Simulation summary

Task: estimate the LAK on r2SCAN geometries result for a hydroxyl's H at interstitial H (charge +1) in amorphous InGaZnO4 (remark: such values missed their lab check, which had only other elements; a learned potential made the glass; some sites aren't minima in HSE06; some sites include a lasting rearrangement of the glass).
Answer: mean magnitude of the ²H quadrupolar coupling constant C_Q over the 6 sites whose O is bonded to 2 In and 1 Ga 0.253 MHz, mean magnitude of the ²H quadrupolar coupling constant C_Q over the 4 sites whose O is bonded to 2 In and 1 Zn 0.210 MHz, size of the quadrupole coupling C_Q of ²H (mean over the 3 sites where its O is bonded to 3 In) 0.262 MHz, mean magnitude of the ²H quadrupolar coupling constant C_Q over the 8 sites whose O is bonded to 1 In and 1 Ga 0.190 MHz, size of the quadrupole coupling C_Q of ²H (mean over the 8 sites where its O is bonded to 1 In, 1 Ga and 1 Zn) 0.249 MHz and mean magnitude of the ²H quadrupolar coupling constant C_Q over the 4 sites whose O is bonded to 1 In and 1 Zn 0.257 MHz